Simulation summary

- chalcopyrite beryllium silicon nitride, +1.2% uniaxial strain along [001]: PBEsol calculated smallest direct gap 3.495 eV
- CaMnPb [P4/nmm]: LDA (remark: not the ground state) atomic volume 23.9 Å^3/atom